Calculated properties

BeMnSeTe (P3m1) (constrained to the ZnBeSeTe lattice) was studied in PBEsol, where its density of states within about 0.4 eV of the Fermi energy equals 0.513 states/eV per atom, its spin polarization P close to the Fermi level equals -66.09 % and its largest atomic spin magnetic moment equals 4.196 μB.

Within HSE06, Co5Ni7 (Cmmm) is found to have a density of states within about 0.4 eV of the Fermi energy of 0.331 states/eV per atom, a spin polarization P close to the Fermi level of -35.15 % and a largest atomic spin magnetic moment of 2.208 μB.

SnSTe (Aem2) was studied in OFR2 (remark: doubtful: a label or description may not fit the structure that was computed), where its density of states within about 0.4 eV of the Fermi energy equals 0.299 states/eV per atom.

CoTe (I-4m2) was studied in optB86b-vdW, where its density of states within about 0.4 eV of the Fermi energy equals 1.199 states/eV per atom.